First-principles data

Within r2SCAN meta-GGA, Nb4MoTe4 (I4/m) is found to have a modulus of rigidity (G) of 33 GPa and a Young's modulus E of 84 GPa.
CuBe2GaTe4 (I-42m) was studied in HSE06+D3, where its calculated direct band gap equals 2.35 eV, its calculated E$_g$^SOC equals 1.26 eV, its crystal density equals 5.80 g/cm³ and its energy relative to competing phases equals 19 meV atom⁻¹.
Within r2SCAN meta-GGA, trigonal FeNiGa (P-3m1) is found to have an E$_{form}$ of -0.2 eV/atom.
Within r2SCAN meta-GGA, monoclinic Ir$_2$Si (P2/m) is found to have a modulus of rigidity (G) of 129 GPa and a Young's modulus E of 338 GPa.
orthorhombic Al$_6$As$_4$S$_3$ (Cmc2$_1$) was studied in HSE06 hybrid DFT, where its calculated band gap equals 3.0 eV.
Within r2SCAN+U+rVV10, orthorhombic NaNi$_2$AlO$_6$ (Pnma) is found to have a net spin moment of 0.0 μB per atom.
The (001) facet of orthorhombic Mg$_{12}$Zn$_7$Al$_2$ (Cmmm) was studied in the study of adsorption in HSE06 (starting from r2SCAN's structures) (remark: on one of two sides that nearly tie), where its Cl adsorption energy (HSE06) equals -1.63 eV and its HSE06 adsorption energy difference E$_{ads}$(Cl) − E$_{ads}$(OH) equals -0.37 eV.
orthorhombic KGaSiSe$_4$ (I222) was studied in r2SCAN+rVV10, where its bulk modulus B$_0$ equals 20 GPa.